First-principles data

a-Al₂O₃/a-InGa₃Zn₂O₈ interface with a nearby oxygen vacancy, 4.9 Å into the amorphous InGa3Zn2O8 from interface 1, at a site bonded to 1 Ga + 1 In + 1 Zn by hybrid DFT (HSE06) (remark: one site in one model; the glass itself may hold the carrier; a lower structure may be missing; this method missed its lab check) => ε(+2/0) − E_VBM, a-InGa₃Zn₂O₈ 2.71 eV, EC − Et (+2/0, a-InGa₃Zn₂O₈) 0.15 eV, ε(+2/0) − E_VBM, a-Al₂O₃ 2.48 eV, EC − Et (+2/0, a-Al₂O₃) 2.96 eV
nitrogen on the oxygen site with added hydrogen near the interface of a-HfO₂ on a-InGa₃Zn₂O₈, 6.4 Å into the amorphous InGa3Zn2O8 from interface 1 by TASK (remark: one site in one model; a metastable level in HSE06; the passivant doesn't stay bonded at the defect; its depth differs with its charge; the same calculation in HSE06 missed its lab check) => ε(+1/0) − E_VBM, a-InGa₃Zn₂O₈ 0.05 eV